First-principles data

r²SCAN run on Ra2CaCu2HgO6 in P4/mmm finished: magnetization M = 0.00 μB/atom
r²SCAN run on CrNb2Se4 in C2/m finished: maximum local spin magnetic moment μ_spin within a sphere = 3.28 μB
r²SCAN run on Ta2RuPdSn2 in I-42d finished: rate of change of the band gap with pressure = 4.4 meV/GPa, calculated dE_g/d ln V = -0.75 eV, calculated direct band gap deformation potential ∂Eg,dir/∂ln V = 0.08 eV, bulk modulus −V(∂P/∂V) = 171 GPa
r²SCAN run on Pt9Zn2In in P4/mmm finished: DOS at the Fermi level = 0.79 per eV per atom
r²SCAN run on Sr2Zn2Ga in C2/m (remark: metallic, and in good metals electrons carry most of the heat) finished: B/G ratio = 1.64, vl = 3.57 km/s, transverse elastic wave velocity vt = 2.07 km/s, average sound velocity = 2.30 km/s, Debye temperature θD = 230 K, minimal lattice thermal conductivity (k_min) = 0.48 W/m·K
r²SCAN run on AgPd(BF4)2 in C2/m finished: formation energy from the elements = -2.36 eV atom⁻¹
r²SCAN run on Ta2Ru6C in Fm-3m finished: absorptive part of the interband relative permittivity at 0.5 eV = 45, absorptive part of the interband relative permittivity at 0.75 eV = 37, absorptive part of the interband relative permittivity at 1 eV = 27, absorptive part of the interband relative permittivity at 1.25 eV = 20, absorptive part of the interband relative permittivity at 1.5 eV = 19, absorptive part of the interband relative permittivity at 2 eV = 21
r²SCAN run on Cu2Au6Ge in C2/m finished: second-order elastic constant C46 = 0.7 GPa